Computed values

crystal, symmetry, method, enthalpy of formation [eV per atom]
elpasolite Cs2NaLuBr6, "Fm-3m, No. 225", hybrid DFT (HSE06), -2.00